* a free-standing (112) film of 8 cation layers cut from tetragonal (P42/nmc) HfO2, indexed on a 3.6 × 3.6 × 5.2 Å cell, with 4 H2O taken up on each face per 36 Å² cell: PBEsol on r²SCAN+rVV10 geometries (remark: not checked against measurements) energy of the crystal that it was cut from relative to the bulk monoclinic (P21/c) phase 134.8 meV per cation
* free-standing (001) slab of tetragonal (P42/nmc) ZrO2 with 6 cation layers, hkl in the 3.6 × 3.6 × 5.2 Å cell setting, O → 2 Cl substitution at a coverage of 1 per 26 Å² on each surface: r²SCAN+rVV10 (remark: not checked against measurements) energy of the crystal that it was cut from relative to the bulk monoclinic (P21/c) phase 60.9 meV per cation
* free-standing (001) slab of polar orthorhombic (Pca21) Hf0.5Zr0.5O2 with 8 cation layers, polar c axis, alternating Hf and Zr planes, 2 O per 26 Å² cell on each surface replaced by 2 F apiece, surfaces labeled by the as-cut polarization: LDA on r²SCAN+rVV10 geometries (remark: not checked against measurements) energy of the crystal that it was cut from relative to the bulk monoclinic (P21/c) phase 43.9 meV per cation